formula & symmetry & case & method & remark & result \\
\hline
rhombohedral Sn2BiSb3Te8 & R3m, No. 160 & - & LAK & doubtful: it includes the strain energy of another functional's geometry & ΔHf -0.1 eV per atom \\
ZrFeZn4 & F-43m & - & DFT (r2SCAN) & - & unit cell dimension a 6.981 angstrom \\
hexagonal ScAuIn & P-62m, No. 189 & neutral Au monovacancy (next to 6 In and 3 Sc), 27-atom supercell & HSE12 & - & density of states within about 0.4 eV of the Fermi energy 0.259 states/eV per atom \\
sodium gallate & - & (010) slab, around 7 Å in thickness & DFT (PBEsol) & - & calculated direct band gap 2.457 eV \\
CaBiBS4 & C2/m & - & rVV10 & - & electron effective mass m* 0.37 m_0 \\
(100)-oriented monoclinic MgCu5 surface & C2/m, No. 12 & 11.6-Å-thick slab & WC & - & work function 4.3 eV \\
(100)-oriented monoclinic YIr3 surface & C2/m, No. 12 & 12.9-Å-thick slab & hybrid DFT (HSE06) & - & work function 4.3 eV \\
tetragonal Ti2IrNiCu2Al2 & P-4m2, No. 115 & neutral Al antisite on the Ir site, pure-element reservoirs, 32-atom supercell & r2SCAN+rVV10 & - & formation energy E_f 1.9 eV \\
(010)-oriented monoclinic FrSeO2F surface & P21/m, No. 11 & 9.9-Å-thick slab & BEEF-vdW & - & E_vac − E_CBM 3.0 eV \\
hexagonal Fe2CoNi & P-6m2, No. 187 & neutral Fe antisite on the Co site, 36-atom supercell & DFT (PBEsol) & doubtful & average nearest-neighbor outward relaxation at the defect site -0.003 angstrom; maximum host-atom displacement 0.015 angstrom \\
triclinic HgZn2SeTe2 & P1, No. 1 & - & vdW-DF3-opt1 & - & calculated energy gap between occupied and unoccupied states 0.090 eV \\
orthorhombic Sc4Pt3Ge & Pmm2, No. 25 & - & TM & doubtful: the cell isn't fully relaxed & density of states within about 0.4 eV of the Fermi energy 0.664 states/eV per atom \\
monoclinic InGa3Te2Se2 & Cm, No. 8 & - & GW (G0W0@r2SCAN) & - & calculated band-gap energy 1.1 eV \\
KOsOCl4 & - & Ca substituting for K in a sheet, 1 in 4 & mBEEF & - & density of states within about 0.4 eV of the Fermi energy 0.479 states/eV per atom; spin polarization near the Fermi level -29.00 %; max. atomic spin moment ms 0.273 μB \\
AgInBi & Immm & (001) surface, 11.7 Å film & DFT (PBEsol) & - & work function 4.3 eV \\
tetragonal BaMgO2 & P4/nmm, No. 129 & - & hybrid DFT (HSE06) & - & calculated largest Eg near the Fermi energy 4.167 eV; calculated energy gap between occupied and unoccupied states 4.167 eV \\
(111)-oriented cubic manganese diantimonide surface & Pa-3, No. 205 & 11.2-Å-thick slab & hybrid DFT (HSE06) & - & max. atomic spin moment ms 4.075 μB \\
tetragonal Co2PdAl3 & P4/mmm, No. 123 & neutral Co monovacancy, pure-element reservoirs, 24-atom supercell & DFT (r2SCAN) & - & formation energy E_f 1.3 eV \\
tetragonal W8Cr & I4/mmm, No. 139 & - & optB86b-vdW & doubtful: it includes the strain energy of another functional's geometry & ΔHf 0.0 eV per atom \\
orthorhombic Ta6NbMo & Cmmm, No. 65 & neutral Nb antisite on the Ta site (next to 8 Ta), 32-atom supercell & r2SCAN+SOC & - & density of states within about 0.4 eV of the Fermi energy 1.211 states/eV per atom \\
(010)-oriented orthorhombic MgCdS2 surface & Pmmn, No. 59 & 15.9-Å-thick slab & MS2 & - & calculated band-gap energy 1.7 eV \\
tetragonal LaPd4P2 & P42/mnm, No. 136 & neutral native Pd interstitial, pure-element reservoirs, 28-atom supercell & PET-OMAD-S (machine-learned potential) & - & formation energy E_f 2.5 eV \\
YPd6Cu6 & C2/m & Cd substituting for Pd (site 3 of 3), 1 in 12 & DFT (PBEsol) & - & ΔE_sub 0.1 eV \\
monoclinic Bi2OS2 & C2/m, No. 12 & 2D sheet, 2-layer & r2SCAN+rVV10 & - & electron effective mass m* 1.02 m_0 \\